Computed values

Q: What does r²SCAN ΔSCF give for B on Ga's site next to Cd on Ga's site in wurtzite GaN (P63mc) (charge -1, atom: N with 1 B at 1.57 Å, 2 Ga at 1.95 to 1.96 Å and 1 Cd at 2.21 Å, 1.6 Å from the defect) (remark: such values missed their lab check)?
A: The N 1s core-level shift relative to the perfect crystal is -0.76 eV, the initial-state term of ΔE<sub>B</sub>(N 1s) (defective minus perfect crystal) is -0.76 eV and the core-hole screening component of the nitrogen 1s XPS chemical shift vs. the defect-free crystal is 0.00 eV.

Q: What does r²SCAN molecular dynamics give for the O recoil in MgO (magnesium oxide) (Fm-3m, #225) (6-fold coordinated by Mg, 184-atom simulation cell at 0 K) (remark: this method missed its lab check in oxides)?
A: The average threshold displacement energy for any permanent damage, averaged over 6 random recoil directions is 39.4 eV, the lowest threshold displacement energy for any lasting damage, of 10 directions tried is 19.7 eV, the average threshold displacement energy for a Frenkel pair (not necessarily of the PKA), 6 randomly chosen directions is 39.4 eV and the minimum threshold displacement energy, TDE, to create a Frenkel pair (struck atom or another) over 10 recoil directions is 19.7 eV.

Task: estimate the PBEsol on rescaled r²SCAN geometries (VASP) result for substitutional Ru on the Sc sublattice at an anti-phase boundary on (111) in Al-Sc compound Al<sub>3</sub>Sc (Pm-3m, #221) (displacement vector 1/2[1-10], relative to its bulk site) (remark: not checked against measurements; the reference site may not be converged; a lower structure may be missing).
Answer: site energy at 1.2 Å from the fault center with 11 Al and 1 Sc neighbors -0.922 eV and relative energy of the site adjacent to 12 aluminum atoms at a distance of 3.5 Å from the middle of the fault -0.142 eV

Task: estimate the r²SCAN with a full core hole result for an O atom (neighbours Zn at 1.93 Å (which has 4 O), Zn at 2.01 Å (5 O), Zn at 2.10 Å (4 O), In at 2.14 Å (5 O); 2.03 Å from the defect) at an O vacancy (charge +2; the missing O was bonded to 2 In and 2 Zn; nearest metals In at 2.4 Å, In at 2.4 Å, Zn at 2.5 Å, Zn at 2.5 Å and Zn at 2.8 Å) in amorphous InZnO_x (In/Zn = 1/2) (broadening width 1 eV, energies corrected to reproduce the experimental peak in ZnO) (remark: such values missed their lab check; a learned potential made the glass; includes a lasting rearrangement of the glass).
Answer: O K-edge absorption threshold (taken at a cross-section of 0.25 Mb) 531.90 eV, O K-edge XAS intensity-weighted average energy (IWAE, 528–548 eV) 538.18 eV, 1st peak energy in O K-XANES (of 2 peaks) 533.8 eV and O K-edge photoabsorption peak location (no. 2 of 2) 536.5 eV